Calculated properties

Task: estimate the binary-encounter-Bethe (BEB) theory on G0W0 levels//ωB97X-D3(BJ) result for gaseous TiCl3(dmp) (name: trichloro(3-dimethylaminopropyl)titanium) (remark: not checked against measurements).
Answer: total electron-impact ionization cross section Q_ion(70 eV) 30.8 Å², total electron-impact ionization cross section Q_ion(100 eV) 29.8 Å², total electron-impact ionization cross section Q_ion(200 eV) 23.4 Å², total electron-impact ionization cross section Q_ion(500 eV) 13.6 Å² and total electron-impact ionization cross section Q_ion(1000 eV) 8.21 Å²

Task: estimate the binary-encounter-Bethe (BEB) theory on G0W0 levels//ωB97X-D3(BJ) result for gaseous FeCl(CO)3 (name: tricarbonylchloroiron) (remark: not checked against measurements; a ground state's spin is unsure).
Answer: total electron-impact ionization cross section Q_ion(70 eV) 15.7 Å², total electron-impact ionization cross section Q_ion(100 eV) 16.1 Å², total electron-impact ionization cross section Q_ion(200 eV) 13.9 Å², total electron-impact ionization cross section Q_ion(500 eV) 8.82 Å² and total electron-impact ionization cross section Q_ion(1000 eV) 5.53 Å²

Task: estimate the binary-encounter-Bethe (BEB) theory on G0W0 levels//ωB97X-D3(BJ) result for gaseous GeH(SiH3) (name: hydrido(silyl)germanium) (remark: not checked against measurements).
Answer: total electron-impact ionization cross section Q_ion(70 eV) 9.46 Å², total electron-impact ionization cross section Q_ion(100 eV) 8.55 Å², total electron-impact ionization cross section Q_ion(200 eV) 6.10 Å², total electron-impact ionization cross section Q_ion(500 eV) 3.30 Å² and total electron-impact ionization cross section Q_ion(1000 eV) 1.93 Å²

Task: estimate the binary-encounter-Bethe (BEB) theory on G0W0 levels//ωB97X-D3(BJ) result for gaseous MoOCl(OEt) (name: chloro(ethoxo)oxomolybdenum) (remark: not checked against measurements).
Answer: total electron-impact ionization cross section Q_ion(70 eV) 17.1 Å², total electron-impact ionization cross section Q_ion(100 eV) 16.9 Å², total electron-impact ionization cross section Q_ion(200 eV) 13.7 Å², total electron-impact ionization cross section Q_ion(500 eV) 8.22 Å² and total electron-impact ionization cross section Q_ion(1000 eV) 5.02 Å²